Computed values

SrPb2HgF8 in Pmmm
functional: r²SCAN
average volume per atom: 16.2 A^3/atom